DFT results

When a free-standing (100) slab of nonpolar orthorhombic (Pbcn) Hf0.5Zr0.5O2 with 4 cation layers (indices in the a, b, c = 4.9, 5.7, 5.2 Å setting, Hf/Zr alternating plane by plane, adsorbate-free) is calculated with HSE06 on r2SCAN+rVV10 geometries (remark: not checked against measurements; the k-mesh can miss a band edge), the IP (average of both sides) is 8.31 eV, the E_ea averaged over the two sides is 2.81 eV and the calculated band gap E_g (counting any surface states) is 5.50 eV. We ran a collision-limit estimate on PBE0-D3(BJ) on the gas-phase reaction Ir(acac)(CO)2 → Ir(CO)2 + acac (acac: acetylacetonato) (remark: not checked against measurements; spin-orbit coupling is treated only roughly) and found that its maximum possible log10 k∞ at 200 °C, k∞ in s⁻¹ is -27.1, its maximum possible log10 k∞ at 300 °C, k∞ in s⁻¹ is -18.8 and its maximum possible log10 k∞ at 400 °C, k∞ in s⁻¹ is -13.0. When N-decorated O vacancy near the interface of amorphous HfO2 on amorphous InGa3Zn2O8 (distance from interface 1 into the amorphous HfO2: 1.0 Å) is calculated with r²SCAN (remark: one site in one model; a metastable level in HSE06; the same calculation in HSE06 missed its lab check), the 0/-1 CTL referenced to the VBM of amorphous InGa3Zn2O8 is 1.28 eV. We ran scalar-relativistic r2SCAN on an isolated pair of neutral Cs and Hg atoms (lowest electronic state found, the interaction energy over the bare nuclei's repulsion) (remark: not checked against measurements) and found that its screening function Φ(R = 0.9 Å) is 0.00834, its screening function Φ(R = 1 Å) is 0.00588, its screening function Φ(R = 1.1 Å) is 0.00415, its screening function Φ(R = 1.2 Å) is 0.00296, its screening function Φ(R = 1.3 Å) is 0.00214 and its screening function Φ(R = 1.4 Å) is 0.00156. We ran HSE06-D3(BJ)//r2SCAN+rVV10 on the reaction GeH4(g) → GeH3* + H* (dissociative adsorption) at the two atoms of one dimer (bare Si and bare Si) on adsorbate-free Si(001)-2×1 with one C atom on the nearest crystallographically similar top site not bonded to the site (2.36 nm² supercell) (remark: r2SCAN+rVV10 missed its lab check on barriers) and found that its E_a from the adsorbed state is 0.28 eV, its energy of the transition state above the separated reactants is -0.22 eV and its activation energy for the back reaction is 2.26 eV. When the gas-phase reaction Y(vinyl)3 → YH(vinyl)2 + C2H2 is calculated with transition-state theory on CCSD(T)//PBE0-D3(BJ) (remark: not checked against measurements; the saddle lies below the separated products), the log10 k∞ (s⁻¹) at 200 °C is -3.7, the log10 k∞ (s⁻¹) at 300 °C is -0.4 and the log10 k∞ (s⁻¹) at 400 °C is 1.7. We ran harmonic transition-state theory on r2SCAN+rVV10//rev-vdW-DF2 on the reaction Al(CH3)2* + TiBr4* → Al(CH3)2Br* + TiBr3* on Al-terminated Al3Ti(110) (remark: the same calculation in rev-vdW-DF2 missed its lab check on barriers; an adsorbate has partly split; may include the slab's own magnetism; the program warned about an electronic state; further bonds break past the saddle) and found that its log10(k_rev/s⁻¹) at 300 °C, per site at unit coverages is 10.8. When the +2 charge state of a peroxide created by self-trapping of holes in a-In-Ga-O (In-to-Ga ratio of 3 to 1) (on atoms within a few Å of an O site at the VBM, initial O–In bond lengths 2.05, 2.14 and 2.19 Å) is calculated with r²SCAN (remark: a learned potential made the glass; not checked against measurements, and a related check on crystals missed; one site in one model), the (+2/0) thermodynamic transition level below the conduction band edge is 0.93 eV and the (+2/0) thermodynamic transition level above the valence band edge is 0.28 eV. When a free-standing (110) film of 8 cation layers cut from monoclinic (P21/c) ZrO2 (with 2 H2O taken up on each face per 39 Å² cell) is calculated with r2SCAN on r2SCAN+rVV10 geometries (remark: the same calculation in r2SCAN+rVV10 missed its lab check), the γ_surf (mean of both faces, relative to the crystal and free H2O at 0 K) is 0.17 J/m2 and the average adsorption energy E_ads per H2O molecule, referenced to the clean slab (negative if favourable) is -1.587 eV. We ran r2SCAN on HSE06 geometries on a missing N atom (v_N) in aluminum nitride (charge -2, spin 1/2, about Cs symmetry, nucleus: Al with 3 N at 2.02 to 2.04 Å, with the most spin) and found that its ²⁷Al quadrupolar coupling constant is 1.87 MHz and its Voronoi spin population of the atom is 0.219 electrons. When the reactant complex of the gas-phase ligand exchange MoOF4 + Al(CH3)3 → MoO(CH3)F3 + Al(CH3)2F (singlet) is calculated with ωB97M-V//ωB97X-D3(BJ) (remark: not checked against measurements), the enthalpy at 298 K with respect to the infinitely separated reactants is -26.2 kJ/mol. We ran DD-r2SCAN on a C-for-O substitution (C_O) in alpha-quartz silica (P3221, trigonal) (M_tot = 1 μ_B at q = +1, M_tot = 2 μ_B at q = 0, metastable state at q = 0) (remark: one charge is never the lowest (negative U); one vibration describes it poorly; such values missed their lab check) and found that its electron–phonon coupling strength (Huang–Rhys factor) in charge state +1, from the geometry of charge state 0 is 95, its effective mode energy in charge state +1, one-dimensional +1/0 configuration coordinate is 24 meV, its electron–phonon coupling strength (Huang–Rhys factor) in charge state 0, from the geometry of charge state +1 is 190, its effective mode energy in charge state 0, one-dimensional +1/0 configuration coordinate is 15 meV and its spectral width of the emission at T = 0 K (h⁺ capture, initial q = 0) is 0.52 eV. We ran r²SCAN on an ordered alloy with Sn on 1 of 16 C sites in carbon (Fd-3m, cubic) (F-43m C15Sn cell, zero net charge, [111] tensile loading, transverse and shear stresses relaxed) and found that its σ_true (tension, ε = 1%) is 5.42 GPa, its σ_true (tension, ε = 2.5%) is 11.8 GPa, its σ_true (tension, ε = 3.8%) is 15.1 GPa, its σ_true (tension, ε = 4.4%) is 16.0 GPa, its σ_true (tension, ε = 5%) is 16.4 GPa and its σ_true (tension, ε = 5.6%) is 16.4 GPa. When a 6-atom ruthenium nucleus on clean WC(0001) (W-terminated) (lowest-energy structure found, unreacted with the surface) is calculated with r2SCAN+rVV10 (remark: this method missed its lab check; a larger cell may hold a lower, longer shape), the energy cost of dividing into two surface-bound clusters with 4 and 2 atoms is 1.64 eV. When an adlayer of CH3 on silicon-terminated RhSi (011) of MnP prototype (lattice constants b < a < c) (supercell area of 1.58 nm²) is calculated with r2SCAN+rVV10//rev-vdW-DF2 (remark: not checked against measurements), the E_ads per adsorbate at 0.6 nm⁻² (average, negative = bound) is -2.59 eV, the E_ads per adsorbate at 2.5 nm⁻² (average, negative = bound) is -2.57 eV, the E_ads per adsorbate at 3.8 nm⁻² (average, negative = bound) is -2.52 eV, the E_ads per adsorbate at 5.1 nm⁻² (average, negative = bound) is -2.49 eV, the E_ads per adsorbate at 6.3 nm⁻² (average, negative = bound) is -2.31 eV and the E_ads per adsorbate at 7.6 nm⁻² (average, negative = bound) is -2.18 eV. When scission of surface-bound Ti(NH3)F3 into surface-bound TiF3 and NH3 on the N/Ti termination of TiN(100) is calculated with rev-vdW-DF2, the Ti–N distance in the transition state, breaking bond is 3.90 Å, the absolute value of the transition-state imaginary frequency, frozen slab is 154 cm-1, the transition-state net Bader charge of the adsorbate is -0.44 e and the ΔZPE‡ (forward) is -0.05 eV.